Calculated properties

r2SCAN run on Fe7V6 (01-15) (R-3m, rhombohedral) finished: surface energy = 2.6 J/m²
r2SCAN run on Magnéli phase V5O9 (P-1) finished: density = 4.74 g/cm³, energy above competing phases = -1 meV/atom, cohesive energy = 6.16 eV/atom, states at Fermi level = 0.27 per eV per atom
an optimally tuned hybrid (PBE-based) run on Sr3B6O11F2 (P21) finished: tuned share of exact exchange at short range = 35.7 %, spread of the Wannier function that it's tuned on = 0.97 Å²
r2SCAN run on LaO64Sc31Sr16 (Cm, monoclinic) finished: density = 4.61 g/cm³, energy above competing phases = 42 meV/atom, cohesive energy = 6.63 eV/atom
r2SCAN+rVV10 run on Bi8La4Pd3 (P-4m2, tetragonal) finished: density = 9.88 g/cm³, energy above competing phases = 15 meV/atom, cohesive energy = 4.20 eV/atom, states at Fermi level = 0.64 per eV per atom
r2SCAN run on KP2Ru2 (I4/mmm, tetragonal) finished: bulk modulus = 55 GPa
r2SCAN+rVV10 run on Ag3SiTe4 (213) (I-42m, tetragonal) finished: surface energy = 0.4 J/m²
HSE06 run on InMo4O6 (P4/mbm) finished: volume = 12 Å³ per atom